Calculated properties

According to r2SCAN, PdAgGa2 (space group P21) has a formation energy from the elements of -0.28 eV atom⁻¹.

According to HSEsol, Cs2 Sb2 Te5 Zn1 (space group No. 62) has a formation energy from the elements of -0.60 eV atom⁻¹.